{"compound": "rhombohedral V₂Mn₂C₃(0001) surface", "space_group": "R3̄m", "method": "DFT (PBEsol)", "E_vac − EF [eV]": 4.7}
{"compound": "Co3B2", "space_group": "Cmmm", "method": "r2SCAN meta-GGA", "cell volume per atom [A^3/atom]": 9}
{"compound": "orthorhombic Lu₂ZrO₅", "space_group": "Cmcm", "method": "r2SCAN meta-GGA", "cell volume per atom [A^3/atom]": 15}
{"compound": "monoclinic In₂RuO₅", "space_group": "C2/m", "method": "r2SCAN meta-GGA", "cell volume per atom [A^3/atom]": 13}
{"compound": "Mn2CrSbS6", "space_group": "C2/m", "method": "r2SCAN+U+rVV10", "net spin moment [μ_B/atom]": 1.1}
{"compound": "rhombohedral ScInSe₃", "space_group": "R3m", "method": "r2SCAN+rVV10", "cell volume per atom [A^3/atom]": 26}
{"compound": "KFe2Sb2", "space_group": "Cmmm", "method": "r2SCAN meta-GGA", "bulk modulus B0 [GPa]": 28}
{"compound": "Ta7Si", "space_group": "P4/mbm", "method": "r2SCAN meta-GGA", "ΔEf [eV atom⁻¹]": -0.1}